Simulation summary

Formula  System  Method  Remark  Result
amorphous SiO2 with 4.1 OH per nm²  Mo(CO)6 adsorbed on a full inhibitor layer of pivalic acid (bound by tBuCOOH + OH* → C5H9O2* + H2O; 2.8 per nm²), 1.45 nm² cell  transition-state theory on HSE06-D3(BJ)//r2SCAN+rVV10  not checked against measurements; one patch of a glass that a learned potential made; the slab has a lower form; with estimated vibrations  Arrhenius E_des for intact molecular desorption at 250 °C 0.46 eV; common logarithm of k_des in s⁻¹ for the molecularly adsorbed species leaving intact at 150 °C 10.9; common logarithm of k_des in s⁻¹ for the molecularly adsorbed species leaving intact at 250 °C 12.0; common logarithm of k_des in s⁻¹ for the molecularly adsorbed species leaving intact at 350 °C 12.7
melt-quenched amorphous InGaZnO4 (quench rate 270 K/ps)  Zn atom (bonded to 5 O; 3.48 Å from the defect) at interstitial H (charge +1; as a hydroxyl; nearest metals Zn at 2.5 Å, In at 2.8 Å, In at 2.8 Å, Ga at 3.0 Å and In at 3.1 Å)  r2SCAN  not checked against measurements; a learned potential made the glass; without the cell's charged background, about 0.2 eV higher per unit of positive charge; with the core hole its sign may differ  Zn 1s binding energy shift in the initial-state approximation, relative to the Zn mean in the pristine film -0.09 eV; initial-state Zn 1s core-level shift (CLS) from the same atom's binding energy in the pristine structure 0.09 eV
amorphous HfO2 with 6.7 OH/nm²  reaction O-H* + MoCl5 → O-MoCl4* + HCl at a full inhibitor layer of ethanol (bound by EtOH + OH* → C2H5O* + H2O; 5.9 per nm²), 1.19 nm² cell  HSE06-D3(BJ)//r2SCAN+rVV10  not checked against measurements; from a constrained structure, not a true saddle; its electronic state is in doubt; one patch of a glass that a learned potential made  activation energy from the adsorbed state 0.87 eV
otherwise H-terminated Si(111)  reaction SiH4(g) → SiH3* + H* (dissociative adsorption) at two neighbouring top atoms (bare Si and bare Si), 1.15 nm² cell  r2SCAN+rVV10  -  interatomic distance of the newly created Si-Si bond in the reaction product 2.34 angstrom; H-Si internuclear distance across the new bond in the optimized product structure 1.50 angstrom